[HSE06] wurtzite aluminium nitride (P63mc), vacancy–Mg complex (V_{Al}–Mg_{Al}), total magnetic moment 3 μB for q = -1 and 2 μB for q = -2 (remark: the spin is unsure; the pair isn't bound at some charges; from an extrapolated curve; such barriers missed their lab check, and real ones can be far lower): classical barrier to hole trapping by the defect in charge state -2, from configuration-coordinate curves = 1.44 eV
[DD-r²SCAN] diamond cubic Si (Fd-3m), Al on Si's site next to In on Si's site, net spin 0 μB at charge 0 and 1 μB at charge -1 (remark: from an extrapolated curve; such barriers missed their lab check, and real ones can be far lower): classical electron-capture energy barrier from the crossing of the configuration-coordinate curves, initial charge 0 = 0.14 eV
[HSE06] 4H-carborundum, F–Si complex (F_{i}–Si_{C}), at a hexagonal (h) C lattice site, total spin moment 0 μB in the +1 charge state and 1 μB in the 0 charge state, a metastable rather than ground state in the +1 charge state (remark: one charge is never the lowest (negative U); the carrier changes its orbital on the way; one vibration describes it poorly; from an extrapolated curve; such barriers missed their lab check, and real ones can be far lower): classical electron-capture energy barrier from the crossing of the configuration-coordinate curves, initial charge +1 = 0.14 eV, ΔE_b for e⁻ capture (Marcus), initial charge state +1 = 0.05 eV, non-radiative hole-capture barrier by Marcus theory, starting from charge state 0 = 0.00 eV
[HSE06] sapphire (aluminum(III) oxide), Tc at the Al position (Tc_{Al}), total magnetic moment 3 μB for q = +1 and 2 μB for q = 0 (remark: from an extrapolated curve; such barriers missed their lab check, and real ones can be far lower): classical electron-capture energy barrier from the crossing of the configuration-coordinate curves, initial charge +1 = 2.36 eV
[HISS] hafnium(IV) oxide (Pca21), C at the O position (C_{O}), O site, CN = 4 (Hf), d_avg = 2.18 Å, M = 0 μB (q = +2), 1 μB (q = +1), metastable at q = +1 (remark: it has rearranged away from the named sites; from an extrapolated curve; such barriers missed their lab check, and real ones can be far lower): classical electron-capture energy barrier from the crossing of the configuration-coordinate curves, initial charge +2 = 0.07 eV
[HSE06] wurtzite GaN (P63mc), Al on Ga's site next to Be on Ga's site, net spin 1 μB at charge 0 and 0 μB at charge -1 (remark: such barriers missed their lab check, and real ones can be far lower): classical electron-capture energy barrier from the crossing of the configuration-coordinate curves, initial charge 0 = 1.26 eV
[r2SCAN] β-gallium sesquioxide, Mo at the Ga position (Mo_{Ga}), Ga site, CN = 4 (O), d_avg = 1.84 Å, M = 0 μB (q = +3), 1 μB (q = +2), metastable at q = +2 (remark: the host also self-traps holes; such barriers missed their lab check, and real ones can be far lower): classical barrier to hole trapping by the defect in charge state +2, from configuration-coordinate curves = 0.00 eV, non-radiative hole-capture barrier by Marcus theory, starting from charge state +2 = 0.00 eV
[r2SCAN] beta-trisilicon tetranitride, vacancy–O complex (V_{N}–O_{N}), 3-fold Si-coordinated N site (mean distance 1.73 Å) and 3-fold Si-coordinated N site (mean distance 1.74 Å), total magnetic moment 0 μB for q = 0 and 1 μB for q = -1, metastable configuration for q = 0 (remark: from an extrapolated curve; such barriers missed their lab check, and real ones can be far lower): classical electron-capture energy barrier from the crossing of the configuration-coordinate curves, initial charge 0 = 0.39 eV
[DD-r²SCAN] cubic yttrium sesquioxide (Ia-3), Si at the Y position (Si_{Y}), Y site with 6 O ligands, mean bond length 2.28 Å, net spin moment 1 μB when the charge is +2 and 0 μB when it is +1 (remark: the host also self-traps holes; from an extrapolated curve; such barriers missed their lab check, and real ones can be far lower): classical barrier to hole trapping by the defect in charge state +1, from configuration-coordinate curves = 0.00 eV
[HISS] ordered Hf0.5Zr0.5O2 (Pc), vacancy–Sc complex (V_{O}–Sc_{Hf}), on the O sublattice with 2 Hf and 1 Zr neighbours, average bond length 2.11 Å, total magnetization 1 μB for q = +2 and 0 μB for q = +1 (remark: the host also self-traps holes; such barriers missed their lab check, and real ones can be far lower): classical barrier to hole trapping by the defect in charge state +1, from configuration-coordinate curves = 0.04 eV, non-radiative hole-capture barrier by Marcus theory, starting from charge state +1 = 0.04 eV
[r2SCAN] α-quartz silicon(IV) oxide, H–vacancy complex (H_{i}–V_{Si}), total magnetic moment 0 μB for q = -1 and 1 μB for q = -2 (remark: a lower electronic state was found; one charge is never the lowest (negative U); one vibration describes it poorly; such barriers missed their lab check, and real ones can be far lower): classical electron-capture energy barrier from the crossing of the configuration-coordinate curves, initial charge -1 = 0.11 eV
[DD-r²SCAN] bixbyite diindium trioxide, oxygen–indium divacancy (V_{O}–V_{In}), In site with 6 O ligands, mean bond length 2.19 Å, net spin moment 1 μB when the charge is +2 and 0 μB when it is +1 (remark: one charge is never the lowest (negative U); such barriers missed their lab check, and real ones can be far lower): classical electron-capture energy barrier from the crossing of the configuration-coordinate curves, initial charge +2 = 0.00 eV, ΔE_b for e⁻ capture (Marcus), initial charge state +2 = 0.00 eV
[DD-r²SCAN] indium gallium zinc oxide (P2/m), N–Mg complex (N_{O}–Mg_{Zn}), cations ordered, O site, first shell of 2 Ga + 2 Zn with mean distance 2.03 Å, m_tot = 1 μB at q = +2 and 0 μB at q = +1, metastable (not lowest-energy) state at q = +2 (remark: one charge is never the lowest (negative U); the pair isn't bound at some charges; from an extrapolated curve; such barriers missed their lab check, and real ones can be far lower): classical barrier to hole trapping by the defect in charge state +1, from configuration-coordinate curves = 0.00 eV
[r2SCAN] cubic gallium monophosphide, Nb at the Ga position (Nb_{Ga}), total magnetic moment 1 μB for q = +1 and 2 μB for q = 0 (remark: such barriers missed their lab check, and real ones can be far lower): classical barrier to hole trapping by the defect in charge state 0, from configuration-coordinate curves = 0.10 eV, non-radiative hole-capture barrier by Marcus theory, starting from charge state 0 = 0.09 eV
[r2SCAN] monoclinic zirconium(IV) oxide, Ir at the Zr position (Ir_{Zr}), total magnetic moment 3 μB for q = +2 and 2 μB for q = +1 (remark: the spin is unsure; the carrier changes its orbital on the way; the host also self-traps holes; such barriers missed their lab check, and real ones can be far lower): classical barrier to hole trapping by the defect in charge state +1, from configuration-coordinate curves = 0.00 eV, non-radiative hole-capture barrier by Marcus theory, starting from charge state +1 = 0.00 eV
[DD-r²SCAN] rutile GeO2 (P42/mnm), Fe on Ge's site, net spin 4 μB at charge 0 and 5 μB at charge -1, in a metastable form at charge 0 (remark: from an extrapolated curve; such barriers missed their lab check, and real ones can be far lower): classical barrier to hole trapping by the defect in charge state -1, from configuration-coordinate curves = 0.03 eV